First-principles data

formula  symmetry  theory  remark  conduction-band effective mass [m_0]
monoclinic Sc3In3Ga2N8  P2/m, no. 10  DFT (LDA)  doubtful  0.39
triclinic MgCd4Se4S  P1, no. 1  DFT-PBEsol  -  0.10
Na2PoI6  I4/m  DFT-PBEsol  -  0.62
rhombohedral ScInAl2N4  R3m, no. 160  DFT-PBEsol  -  0.57
orthorhombic FrK3Br4  Cmmm, no. 65  DFT-PBEsol  -  0.36
rhombohedral Ga7NAs6  R3, no. 146  DFT-PBEsol  doubtful: the gap is so narrow that the bands may be inverted  0.02
rhombohedral Mg4ZnO5  R3m, no. 160  DFT-PBEsol  -  0.31
half-Heusler ZrIrSb  -  DFT (LDA)  -  0.39
monoclinic AuSbO4  C2/c, no. 15  rVV10  -  0.81
Ag2InBS4  I-4  MVS  -  0.24
monoclinic Cu2CoIrS4  Pm, no. 6  DFT-r2SCAN  doubtful  0.53
triclinic Ba2HfZrSi2O10  P-1, no. 2  DFT-PBEsol  -  1.02
tetragonal Sr2SeF2  I4/mmm, no. 139  DFT-PBEsol  -  0.57
cubic Ba2HfPdO6  Fm-3m, no. 225  DFT-r2SCAN  doubtful  0.43
RbScTe2  P-3m1  DFT-r2SCAN  -  0.75
tetragonal Zn4SeSPo2  I-4, no. 82  DFT-HSE06  -  0.08
orthorhombic MgSbAs  Pna21, no. 33  optPBE-vdW  -  0.45
monoclinic HgTeSeS  C2/m, no. 12  r²SCAN+D3(BJ)  doubtful  0.26
tetragonal GaBP2  P-4m2, no. 115  DFT-PBEsol  doubtful: the gap is so narrow that the bands may be inverted  0.25
trigonal CaRhO6I  P312, no. 149  mTASK  doubtful  2.33
Sr4MgS5  I4/mmm  WC  -  0.40
BeAu2SnS4  I-4  DFT-r2SCAN  -  0.09
rhombohedral RbGaIn2Cl6  R3, no. 146  DFT-HSE06  doubtful  2.61
rhombohedral ScBiSb2Te6  R3m, no. 160  rVV10  -  0.28
tetragonal Hg2SiGeP4  I-4, no. 82  DFT (LDA)  -  0.07
tetragonal YBiO2I2  P4mm, no. 99  rVV10  -  0.23
monoclinic KZnSO4F  C2/c, no. 15  PBEsol+D3  -  0.52
AlSiTe3  C2/m  MVS  -  0.49
monoclinic In3GaTeSeS2  Cm, no. 8  r²SCAN+D3(BJ)  -  0.17
trigonal BaSnV2O8  P-3m1, no. 164  PBEsol+U  doubtful  3.27
ScSbSe3  P21/m  DFT-PBEsol  -  0.60
rhombohedral Li2ZrCl6  R-3, no. 148  r²SCAN+D3(BJ)-ATM  doubtful  3.26